{"formula": "NiFBr", "sg": "P21/m", "xc": "r²SCAN+rVV10", "magnetic moment [Bohr magnetons per atom]": 0.67}